## pristine MgO(100), surface Mg atom (bonded to 5 O, and to O of the adsorbate; 0.1 Å above the adsorbate-free surface's top heavy atom; one of 2 alike) beside adsorbed atomic O, coverage 0.71 × 10¹⁴ cm⁻²
r2SCAN+rVV10 results
length of the shortest magnesium–oxygen bond: 2.05 angstrom
d$_{max}$(Mg–O): 2.32 angstrom
distance from surface Mg to the bonded O atom of the adsorbate: 2.07 angstrom